First-principles data

| crystal | space group | method | result | experimental value |
|---|---|---|---|---|
| AuCl | I4₁/amd | r2SCAN+rVV10 | E_form -0.31 eV/atom | formation enthalpy = -8.6 kcal/mol (298 K) |
| RbOCN | Cm | r2SCAN+rVV10 | volume per atom 17.9 Å3/atom | - |
| RbNbO₃ | R3m | hybrid DFT (HSE06) | theoretical band gap Eg 4.01 eV | - |
| Ra₂ZnF₆ | Fm-3m | hybrid DFT (HSE06) | volume per atom 16.3 Å3/atom | - |